Computed values

When TaMo₃Se₆Te₂ (space group Cm) is calculated with DFT (LDA), the density of states within about 0.4 eV of the Fermi level is 0.387 states/eV per atom. We ran BEEF-vdW on a neutral vacant Se site (Va_Se) (site 4 of 5) in Pb₂Se₅ (space group P1) (35-atom cell, Pb-rich) (remark: doubtful: it includes the strain energy of another functional's geometry) and found that its formation energy is -0.01 eV. We ran PBEsol+D3(BJ) on the (100) surface of AgIBr2 (space group C2/m) (14.7 Å film) and found that its ionization potential is 5.56 eV. When Y₂SnC(112̄0) surface (space group P6₃/mmc) (7.2 Å film) is calculated with DFT-HSE06, the work function is 2.03 eV. When CaIrGaAl(0 0 1) surface (space group C2/m) (21.3 Å film) is calculated with vdW-DF-cx, the density of states within about 0.2 eV of the Fermi level is 0.548 states/eV per atom. When a slab model of the (001) surface of CsNaZnS₂ (about 8 Å thick (on the ordered crystal's own axes)) is calculated with HSEsol, the calculated band gap is 3.03 eV. We ran TASK on Hg₃STe₂(1 0 0) surface (space group I4̄m2) (4.5 Å film) and found that its calculated band gap is 1.38 eV. When YGe₃ (space group Cmcm) is calculated with DFT-r2SCAN, the volume is 20.7 Å³ per atom. When IrCo (space group P-6m2) is calculated with DFT-HSE06, the calculated band gap is 0.00 eV. We ran DD-RSH-CAM on the neutral H interstitial (Hᵢ) in Rb₂ScInCl₆ (space group R3̄) (30-atom cell) and found that its calculated widest gap near the Fermi level is 3.400 eV, its calculated gap between filled and empty levels is 3.400 eV, its net spin moment of the cell is 1 μB and its largest spin moment on one atom is 0.410 μB. When Hf₂Rh₂In(1 0 0) surface (space group P4/mbm) (3.8 Å film) is calculated with DFT-HSE06 (remark: doubtful: it includes the strain energy of another functional's geometry), the surface energy is 1.88 J/m². When HgZn₄Se₂S₂Te (space group Pm) is calculated with DFT-PBEsol, the density is 5.811 g/cm³, the mean distance to the nearest neighbour is 2.421 Å, the lattice constant a is 6.933 Å, the lattice constant b is 3.999 Å, the lattice constant c is 16.91 Å and the β of the conventional cell is 98.22 °. When a Te-for-Ge substitution (Te_Ge) (site 2 of 2) in germanium disulfide (GeS₂) (space group Fdd2) (1 in 12) is calculated with DFT-HSE06, the substitution energy is 2.24 eV. We ran HISS on RuNi (space group P3m1) and found that its calculated band gap is 0.00 eV. We ran rev-vdW-DF2 on an As-for-P substitution (As_P) in Nb₄InC₂P (space group P6̄m2) (1 in 4) and found that its density of states within about 0.4 eV of the Fermi level is 0.413 states/eV per atom. We ran DFT (LDA) on a neutral vacant Si site (Va_Si) (site 5 of 6) in SnGeSi₆ (space group P3m1) (32-atom cell, from the pure elements) (remark: doubtful: it includes the strain energy of another functional's geometry) and found that its formation energy is 2.49 eV.